Simulation summary

Formula & Symmetry & Case & Functional & Formation enthalpy [eV] \\
\hline
ordered Sr₄As₀.₅P₂.₅ & I-4 & neutral V_P defect (site 2 of 2), 28 atoms per supercell, pure elements as reference & GGA-PBEsol & 0.19 \\